{"compound": "a-HfO2 (6.7 OH/nm²) after dissociative adsorption of WCl5 into WCl4* and Cl*", "system": "H2 adsorbed, surface cell area 1.19 nm²", "method": "rev-vdW-DF2//r2SCAN+rVV10", "remark": "not checked against measurements; one patch of a glass that a learned potential made", "E_ads of the molecule (negative = bound) [eV]": -0.03}